Formula & Symmetry & Functional & Bulk modulus K [GPa] & experiment \\
\hline
GeS₂ & P4₂/nmc & r2SCAN meta-GGA & 26 & GeS2 (amorphous): bulk modulus 13.5 GPa \\
Ru₃Mo & P6₃/mmc & r2SCAN meta-GGA & 321 & - \\
BiLa₂S & P6₃/mmc & r2SCAN meta-GGA & 63 & - \\
Co₂₀Ti₃B₆ & Fm-3m & r2SCAN meta-GGA & 239 & - \\